According to r2SCAN+rVV10, Ru2O2(SO4) (Pnma, #62) has a net spin moment of 0.0 Bohr magnetons per atom.
At the r²SCAN level, Cr3S4 (Cmcm, #63) shows a density of 4.03 g/cc, an E_hull (compound itself excluded from the hull) of 107 meV per atom, a cohesive energy per atom of 4.10 eV atom⁻¹ and a DOS at the Fermi level of 0.03 per eV per atom. When Cr3S4 (C2/m) is measured, the density is 4.16 g/cm³.